First-principles data

- La2PdSi3 in P6/mmm: DFT-r2SCAN interband imaginary permittivity ε″ at 0.5 eV 18, interband imaginary permittivity ε″ at 0.75 eV 18, interband imaginary permittivity ε″ at 1 eV 19, interband imaginary permittivity ε″ at 1.25 eV 19, interband imaginary permittivity ε″ at 1.5 eV 21, interband imaginary permittivity ε″ at 2 eV 18
- V2RhPd6 in C2/m: DFT-r2SCAN formation energy per atom -0.24 eV per atom
- La4CoAl in F-43m: DFT-r2SCAN principal EFG component V_zz at the Co site 4.22 ×10²¹ V/m², Co quadrupolar asymmetry parameter η_Q 0.00, magnitude of the Co quadrupole coupling constant 42.8 MHz, max. NQR freq. (Co) 9.18 MHz, principal EFG component V_zz at the Al site 0.24 ×10²¹ V/m², Al quadrupolar asymmetry parameter η_Q 0.00
- K3BeF5 in I4/mcm: DFT-r2SCAN ΔE(VB1–VB2) 0.00 eV
- Ti2ReHg in P4/mmm: DFT-r2SCAN ε_1 at 633 nm 9.6, imaginary part of the dielectric function at 633 nm 20
- Th6Mn23-type Zr6Fe23: DFT-r2SCAN average atomic basin volume of zirconium from Bader analysis 15.6 Å3, average atomic basin volume of iron from Bader analysis 13.6 Å3
- Ba2CaMoO6 in C2/m: DFT-HSE06 calculated bandgap energy 3.54 eV
- Ca3ZnGe5O14 in P321: DFT-r2SCAN C11 136 GPa, C12 79.1 GPa, C13 75.5 GPa, C33 220 GPa, C44 38.8 GPa, C14 7.1 GPa
- C24H34Cl4N2O4Ti in P-1: r²SCAN+rVV10 DOS effective mass m_d* of the conduction band 5.6 m₀, 300 K effective density of conduction-band states N_C 3.3e+20 cm⁻³, splitting between the lowest and second-lowest conduction bands 0.00 eV, m_h* 11 m₀, density of states effective mass of holes 9.2 m₀, valence band effective density of states N_v at 300 K 7e+20 cm⁻³
- Rb2Ni3PdF12 in R-3m: r²SCAN+U shifted to the HSE06 gap static refractive index n(0) 1.71, clamped-ion dielectric permittivity ε(∞) 2.92, refractive index at a wavelength of 589 nm 1.87, long-wavelength Δn 0.090, Δn(589 nm) 0.085, direct-transition absorption onset at α = 1 × 10⁴ cm⁻¹ 1.93 eV
- Bi2Se2S in Pnma: r²SCAN+rVV10 shifted to the HSE06 gap RI at 589 nm (along a) 4.74, refractive index n_b at 589 nm 5.34, RI at 589 nm (along c) 5.30
- CaLaIn in P63/mmc: DFT-r2SCAN formation energy per atom -0.57 eV per atom
- ZnCrPa2O8 in C2/m: DFT-r2SCAN closest Cr–O contact distance 1.83 angstrom, closest Zn–O contact distance 1.87 angstrom, closest Pa–O contact distance 2.11 angstrom
- VWMo in Amm2: DFT-r2SCAN calculated band gap including spin-orbit coupling 0.00 eV
- Na8TiAs4 in Fd-3m: DFT-r2SCAN bulk modulus B 27 GPa
- Na2Zn3(SeO3)4 in C2/c: DFT-r2SCAN electron effective mass along [101] 1.5 m₀, conduction-band effective mass at 11° from [10−1] 3.8 m₀, electron effective mass along b 12 m₀